Simulation summary

Formula  Space group  Case  Functional  Result
Ag2 S4 Si1 Zn1  Pc  -3% uniaxial deformation along [001]  LDA  energy difference ΔE with respect to the unstrained lattice 2.950 meV/atom; uniaxial stress σ (positive in tension) -1.511 GPa
B1 Cu1 S1 Se1  I2_12_12_1  -  PET-OMat-S (machine-learned potential)  mean atomic volume 15.6 Å³ per atom